Computed values

Q: What does PBEsol on rescaled r²SCAN geometries give for a Br interstitial in TaN (space group P6̄m2) (host N forced off its site and replaced there by Br, exposed to 1 bar HBr + 1 bar H₂, compound formation suppressed) (remark: not checked against measurements; the small cell strains the interstitial, raising its energy)?
A: The base-10 logarithm of the solid solubility of bromine at 100 °C in atoms per matrix atom is -166.5, the base-10 logarithm of the solid solubility of bromine at 400 °C in atoms per matrix atom is -94.7 and the base-10 logarithm of the solid solubility of bromine at 800 °C in atoms per matrix atom is -61.4.

Task: estimate the RPBE on rescaled r²SCAN geometries result for a Br interstitial in TiAlN₂ (space group I4₁/amd) (Br kicks out one N and occupies its site, Br₂ partial pressure of 1 bar, neglecting compound formation) (remark: not checked against measurements; the small cell strains the interstitial, raising its energy).
Answer: base-10 logarithm of the solid solubility of bromine at 100 °C in atoms per matrix atom -134.2, base-10 logarithm of the solid solubility of bromine at 400 °C in atoms per matrix atom -76.6 and base-10 logarithm of the solid solubility of bromine at 800 °C in atoms per matrix atom -49.8